Ti-W-V compound Ti5WV4 (P4/mmm), pressure: 4 GPa / r2SCAN / a 3.130 angstrom / length of lattice vector c 15.21 angstrom / ρ 6.988 g/cm3 / average nearest-neighbor distance ⟨d_NN⟩ 2.669 angstrom / average nearest-neighbor distance at the 8-coordinate V site 2.680 angstrom